DFT results

crystal; system; functional; remark; mean ICOHP of the intact back bonds to O before the modification (surface Ti bonded to 1 Cl of the added atoms) [eV]; mean ICOHP of the intact back bonds to O after the modification (surface Ti bonded to 1 Cl of the added atoms) [eV]
HCl-treated TiO₂ anatase (001) (bare before treatment, 5.5 HCl/nm² adsorbed); 1.28 nm² surface cell; r2SCAN+rVV10; "a rebuilt layer, which a real surface needn't reach; from a provisional projection; the starting surface has a lower form"; -4.77; -4.66